Simulation summary

Within PET-MAD-S 1.6 (machine-learned potential), a La(Sr) center in strontium platinum phosphide (SrPt₄P₆) (C2/c) (1-in-4 replacement) is found to have a substitution energy E_sub of -1.03 eV.
A Ba(Sr) center in strontium palladium copper arsenide (Sr₂PdCuAs₂) (P-6m2) (1-in-8 replacement) was studied in DFT-r2SCAN, where its substitution energy E_sub equals 0.18 eV.